Calculated properties

harmonic transition-state theory on RPBE//rev-vdW-DF2 run on reaction MoH2(EtCp)2* + O* → MoH2(cyclo[C(CHCH3)CHCHCHCH])(EtCp)* + OH* on Mo(110) finished: log10 k_fwd (s⁻¹ per site, unit coverages) at 200 °C = -4.4, log10 k_fwd (s⁻¹ per site, unit coverages) at 300 °C = -1.5, log10 k_fwd (s⁻¹ per site, unit coverages) at 400 °C = 0.6, log10 of the reverse rate constant in s⁻¹ at 300 °C, per site at unit coverages = 6.2
harmonic transition-state theory on optB88-vdW//rev-vdW-DF2 run on reaction Ru(C2H5)Cp(CO)2* → Ru(C2H4)Cp(CO)2* + H* on Ru(0001) precovered with 5.0 C2H5 per nm², surface cell area 1.59 nm² (remark: the same calculation in rev-vdW-DF2 missed its lab check on clean surfaces' barriers; the layer rearranges into a higher form than its reference, and a lower one may exist; the search may have missed a lower arrangement of the layer; may be too fast, as any rise to the separated fragments isn't counted) finished: log10 k_f(200 °C) in s⁻¹ = 1.5, log10 k_f(300 °C) in s⁻¹ = 3.5, log10 k_f(400 °C) in s⁻¹ = 5.0, log₁₀ of the reaction probability per gas-surface collision at 300 °C, without blocking by the layer = -5.9